Simulation summary

[DFT (PBE)] TaVO5 (space group P21/m), (010) surface, 3.7 Å film: electron affinity = 5.00 eV